Simulation summary

1. InN (indium(III) nitride) [P63mc], Al on In's site at the inversion domain boundary of the type IDB* on (10-10), net charge 0 e: DFT (r2SCAN) Q_Bader(Al), site nearest the fault plane 2.48 e, nearest-neighbour distance of Al at the site closest to the fault plane 1.933 angstrom, net atomic charge of Al from Bader analysis, far from the fault 2.48 e, Al nearest-neighbour distance far from the fault plane 1.935 angstrom, relaxation volume far from the fault -12.4 Å3
2. monoclinic HfO2(010) between Mo(110) electrodes, model's only Mo atom bonded to nine Mo and one Hf in the electrode in a stack: PBEsol on r2SCAN geometries (remark: atoms' shifts narrowly missed their lab check; one small model of the interface) initial-state Mo 3d core-level shift relative to the average line inside the electrode -0.10 eV
3. bare Cu(111), reaction RuO4 → RuO3* + O* at a full inhibitor layer of benzenethiol (bound by PhSH → C6H5S* + ½ H2; 5.4 per nm²), less one molecule per cell,, 1.48 nm² cell: rev-vdW-DF2//r2SCAN+rVV10 (remark: not checked against measurements; the inhibitors move aside, over an unknown barrier) energy change of reaction from isolated reactants to adsorbed products -1.41 eV
4. an isolated pair of neutral C and Cu atoms, lowest electronic state found, head-on collision, by centre-of-mass energy: scalar-relativistic r2SCAN (remark: not checked against measurements) classical turning point at 1000 eV 0.3472 angstrom, classical turning point at 3000 eV 0.2144 angstrom